{"compound": "(10-10) Mg2Sn surface", "space_group": "P-62m", "system": "9.7 Å thick layer", "method": "AM05", "vacuum work function [eV]": 3.5}
{"compound": "CuSnO2", "space_group": "P4mm", "system": "free-standing 2D crystal, layer number N = 1", "method": "PBE+D3(BJ)", "vacuum work function [eV]": 5.1}
{"compound": "Mg2Zn", "space_group": "C2/c", "system": "(001) surface, 12.4 Å film", "method": "PBEsol", "vacuum work function [eV]": 3.9}
{"compound": "(100) KNi2Se2 surface", "space_group": "I4/mmm", "system": "7.8 Å thick layer", "method": "PBEsol", "vacuum work function [eV]": 3.8}